Computed values

At the hybrid DFT (HSE06) level, a neutral S interstitial in Pb4SSe3 (Pmm2) (32-atom cell, from the pure elements) (remark: doubtful: it includes the strain energy of another functional's geometry) shows an energy of formation of 1.47 eV.